Simulation summary

[harmonic transition-state theory on r2SCAN+rVV10//rev-vdW-DF2] reaction Ru(acac)2(CO)2* → Ru(CH3C(O)CHC(CH2)O)(acac)(CO)2* + H* on Ru(0001) precovered with 15.7 Si per nm², 1.59 nm² cell, acac: acetylacetonate (remark: the same calculation in rev-vdW-DF2 missed its lab check on clean surfaces' barriers; an adsorbed state may be short-lived; the search may have missed a lower arrangement of the layer; the barrier may be too low, as DFT didn't follow the whole path): lg(k_rev/s⁻¹) at 300 °C, site-normalised, unit coverages = -16.2